First-principles data

PBEsol predicts that the neutral V$_{O}$ defect (site 5 of 5) in O11 Sr4 Ti4 in #25 (38 atoms per supercell) (remark: doubtful) has a M$_{tot}$ per cell of 2.613 μ_B.
PBEsol predicts that the Si$_{Sn}$ defect in Co4 Ga3 Sn1 in #166 (substituted fraction x = 1/4) (remark: doubtful) has a M$_{tot}$ per cell of 6.911 μ_B.
MS0 gives a neutral S vacancy (site 2 of 2) in TiS2 in I4/m (36-atom cell) (remark: doubtful: the moment doesn't fit the electron count, so bands are partly filled on this k-mesh) a M$_{tot}$ per cell of 1.333 μ_B and a maximum atom-resolved spin moment of 0.463 μ_B.
TASK predicts that the Sn$_{Ta}$ defect in γ-Ba$_{4}$Ta$_{2}$O$_{9}$ in #176 (substituted fraction x = 1/4) has a M$_{tot}$ per cell of 1.007 μ_B and a maximum atom-resolved spin moment of 0.181 μ_B.
r2SCAN predicts that the neutral V$_{As}$ defect in As2 Ba1 O8 Ti1 in #12 (36 atoms per supercell) has a M$_{tot}$ per cell of 1 μ_B and a maximum atom-resolved spin moment of 0.307 μ_B.
RS-DDH predicts that the neutral Ca$_{i}$ defect in Ca1 P1 S3 in #148 (40 atoms per supercell) (remark: doubtful) has a M$_{tot}$ per cell of 2 μ_B.
r²SCAN+D3(BJ) gives the Bi$_{Te}$ defect (site 2 of 4) in Mo1 Se2 Te2 W1 in #156 (substituted fraction x = 1/12) (remark: doubtful) a M$_{tot}$ per cell of 0.243 μ_B and a maximum atom-resolved spin moment of 0.036 μ_B.
PBEsol predicts that the H$_{O}$ defect (4-fold site) in MgSiO$_{3}$ perovskite (substituted fraction x = 1/24) has a M$_{tot}$ per cell of 1 μ_B and a maximum atom-resolved spin moment of 0.114 μ_B.